With DFT-r2SCAN, we obtain for Ba<sub>3</sub>Mg<sub>2</sub>Au<sub>4</sub>Ga<sub>2</sub> [P-3m1, no. 164] an interband imaginary permittivity ε″ at 0.5 eV of 57, an interband imaginary permittivity ε″ at 0.75 eV of 31, an interband imaginary permittivity ε″ at 1 eV of 30, an interband imaginary permittivity ε″ at 1.25 eV of 25, an interband imaginary permittivity ε″ at 1.5 eV of 23 and an interband imaginary permittivity ε″ at 2 eV of 16.